First-principles data

With r²SCAN+rVV10, we obtain for Ga$_3$Bi$_5$ [No. 160] a heat of formation of 0.06 eV per atom.
Calculations on NiRuTaTe2 [Pnma] with r²SCAN+rVV10 yield a modulus of rigidity of 29 GPa and a Young's modulus E of 74 GPa.
With r²SCAN+rVV10, we obtain for AgBe2InTe4 [I-4] a bulk modulus K of 53 GPa.
Calculations on FeO$_3$ [No. 204] with r2SCAN meta-GGA yield a modulus of rigidity of 69 GPa and a Young's modulus E of 182 GPa.